Calculated properties

GeSi2O6 (C222) by HSE06@PBE -> calculated E_g (direct) 6.652 eV
Al3AsBi2 (P3m1, no. 156), in the unit cell of Al3AsSb2 by PBEsol0 -> calculated E_g (direct) 0.956 eV
zircon-type VBiO4, ε_biax = -2.4% in the (001) plane by LDA -> calculated E_g (direct) 2.420 eV
Ge4STeSe2 (Pm), -1.5% biaxial strain in the (001) plane by PBEsol -> calculated E_g (direct) 0.696 eV